Computed values

Task: estimate the transition-state theory on r2SCAN+rVV10 result for the etch step (*O)3GeF + HCl(g) → (*O)2GeClF + *OH (HCl breaking the Ge-O back bond; Ge in place of the reacting Si atom) on OH-terminated SiO2(101) (α-cristobalite, single silanols, 4.9 OH nm⁻²) (1.63 nm² cell) (remark: this method missed its lab check on barriers).
Answer: log10 of the rate of passage through the TS in s⁻¹ per free site from the gas-phase reactant at 1 Torr and 25 °C -6.5, log10 of the rate of passage through the TS in s⁻¹ per free site from the gas-phase reactant at 1 Torr and 250 °C -2.7, log10 of the rate of passage through the TS in s⁻¹ per free site from the gas-phase reactant at 1 Torr and 600 °C -0.6, log10 of the rate constant in s⁻¹ for reaction from the adsorbed state at 25 °C -1.7, log10 of the rate constant in s⁻¹ for reaction from the adsorbed state at 250 °C 3.9 and log10 of the rate constant in s⁻¹ for reaction from the adsorbed state at 600 °C 6.9

Q: What does transition-state theory on ωB97M-V//r2SCAN+rVV10 give for the reaction PH3(g) + H* → PH2* + H2(g) (exchange with a surface group; the two bonds swap partners) at a surface Si atom that is rebonded to a step on H-covered Si(001)-2×1 with rebonded SB steps (4.73 nm² cell) (remark: not checked against measurements)?
A: The log rate (base 10, s⁻¹ per free site) with the gas at 1 Torr as the initial state, at 400 °C is -14.3, the log rate (base 10, s⁻¹ per free site) with the gas at 1 Torr as the initial state, at 600 °C is -10.3, the log rate (base 10, s⁻¹ per free site) with the gas at 1 Torr as the initial state, at 800 °C is -7.7, the log rate (base 10, s⁻¹ per free site) with the gas at 1 Torr as the initial state, at 1000 °C is -5.9, the log10 of the rate constant in s⁻¹ from the adsorbed state at 400 °C is -7.0 and the log10 of the rate constant in s⁻¹ from the adsorbed state at 600 °C is -2.6.